r2SCAN+rVV10 run on orthorhombic Ti₆V₆CrCu₂ (Fmmm) (remark: doubtful: it includes the strain energy of another functional's geometry) finished: excess enthalpy over a mechanical mixture of I4/mmm Ti₂V₂Cu and I4/mmm Ti₂V₂Cr = 1.184 meV atom⁻¹